crystal; symmetry; case; method; work function [eV]
HfZr2TiN4; P-6m2; (11-20) slab, 6.2 Å thick film; DFT-r2SCAN; 3.77
La2AuZnSi2; P-6m2; (11-20) slab, 8.5 Å thick film; DFT-r2SCAN; 3.57